Calculated properties

ZrMoN (P4/nmm) / OFR2 / E_f: -1.28 eV per atom
S2 Y3 (R-3m, no. 166) / r²SCAN / theoretical density: 4.55 g cm⁻³ / E_hull (compound itself excluded from the hull): -5 meV/atom / energy of cohesion: 5.48 eV per atom / electronic density of states at the Fermi level N(EF): 0.35 per eV per atom
Ag1 Te1 (Pnma, no. 62) / HSE06 / computed band gap: 0.84 eV; vs experiment: band gap = 0.73 eV (orthorhombic)
TlAgS (Pnma) / r2SCAN+rVV10 / theoretical density: 8.58 g cm⁻³ / E_hull (compound itself excluded from the hull): 3 meV/atom / energy of cohesion: 3.14 eV per atom
Al1 Nb6 Sb1 (Pm-3, no. 200) / r²SCAN (remark: the magnetic order is undecided) / maximum atomic magnetic moment μ_max: 0.11 μ_B / saturation magnetic polarisation Js: 0.10 T / absolute value of the spin polarization at EF: 16 % / energy gain of the FM state over the most stable alternative spin configuration: 3 meV per magnetic atom
Sr2Mg12Pt7 (P-6), (11-20) surface / r²SCAN / γ_surf: 0.96 J/m2
α-PbO2-type SnO2 (Pbcn, no. 60) / r2SCAN for the defects, against the other code's G0W0 band edges / p-type pinning level above the G0W0 valence band edge: 1.43 eV / n-type doping limit below the G0W0 CBM: -2.43 eV
Hf7 N16 Sr8 Zr1 (C2/m, no. 12) / r2SCANh / magnetization M: 0.00 μ_B/atom
Na2 Ni3 O5 (C2/m, no. 12) / r2SCAN+U+rVV10 (remark: the magnetic order is undecided) / maximum atomic magnetic moment μ_max: 1.43 μ_B / saturation magnetic polarisation Js: 0.00 T / absolute value of the spin polarization at EF: 0.00 % / energy gain of the FM state over the most stable alternative spin configuration: -34 meV per magnetic atom
B6 Ca1 Hf1 O18 Sr6 (R-3, no. 148), (3-2-12) slab / r²SCAN / IE (semilocal DFT): 6.58 eV / electron affinity at the semilocal level: 1.27 eV
Sc3BO6 (Pnma) / r2SCAN+rVV10 / bulk modulus B0: 181 GPa
Dy4 Se7 (Pc, no. 7) / r²SCAN / volume per atom: 24.1 Å3/atom
PrPt4In (F-43m) / r²SCAN (remark: 4f moments left out) / magnetization M: 0.00 μ_B/atom
Cd1 Ga4 S1 Sb4 (I-4, no. 82) / r²SCAN / volume per atom: 28.1 Å3/atom
Ge1 Li2 O5 V1 (P4/nmm, no. 129) / r²SCAN / volume per atom: 10.6 Å3/atom
F1 O12 Pb5 V3 (P63/m, no. 176) / r²SCAN / E_f: -2.12 eV per atom
Ba2 Cu2 Hf1 Se5 (C2/m, no. 12), (10-1) slab / r²SCAN / γ_surf: 0.28 J/m2
Ge2 Se1 Te1 (Pm, no. 6) / the study of doping limits (r2SCAN+rVV10, against HSE06's band edges) / upper limit of the Fermi level under n-type doping, measured down from the CBM: 0.448 eV / p-type pinning level E_pin − E_VBM: -0.75 eV
CsCl-type ScRh / r²SCAN / current spin polarization P (majority minus minority): 0.00 % / ħω_p (minimum over directions): 4.55 eV / largest principal plasma frequency: 4.55 eV / resistivity–MFP product: 17.4 10⁻¹⁶ Ω m² / best-axis resistivity scaling figure of merit ρ0 × λ: 17.4 10⁻¹⁶ Ω m² / worst-axis ρλ product: 17.4 10⁻¹⁶ Ω m²
Mn2 O5 Y1 (Pbam, no. 55) / r²SCAN / magnetization M: 0.00 μ_B/atom
Ba4 Cu2 O9 Sc2 (Pmmm, no. 47), (001) slab / r²SCAN / γ_surf: 0.84 J/m2
Al1 Ge1 Mn6 (P4/mmm, no. 123), spin-unpolarized / r²SCAN / E_f: 0.32 eV per atom
Cd1 Hg3 Mg8 Se12 (P1, no. 1), (23-1) slab / r²SCAN / γ_surf: 0.43 J/m2
Y3PdGe3 (C2/m) / r²SCAN / surface energy γ of the lowest-energy face in its most stable termination: 1.00 J/m2
Hf1 Se1 (P4/nmm, no. 129) / r²SCAN / theoretical density: 10.51 g cm⁻³ / E_hull (compound itself excluded from the hull): 153 meV/atom / energy of cohesion: 5.62 eV per atom / electronic density of states at the Fermi level N(EF): 0.53 per eV per atom
Os1 Sb1 Te1 (P21/c, no. 14) / r²SCAN / E_f: -0.14 eV per atom
Fe1 Rh7 (Fm-3m, no. 225) / r²SCAN / ΔE for the lowest-energy site swap of two unlike atoms: 0.44 eV
double perovskite Cs2BiCuCl6 / an optimally tuned hybrid (PBE-based, with a spin-orbit correction) / computed lowest direct band gap minus fundamental band gap from the optimally tuned hybrid: 0.56 eV
TcGaSi (I4mm) / r²SCAN / computed band gap: 0.52 eV
In1 S3 Sc1 (P21/m, no. 11) / r2SCAN+rVV10 / volume per atom: 22.0 Å3/atom
Ga1 La1 O1 Se2 (Pca21, no. 29) / r2SCAN+rVV10 / E_f: -2.08 eV per atom
Heusler Ni2HfGa / r²SCAN / bulk modulus B0: 179 GPa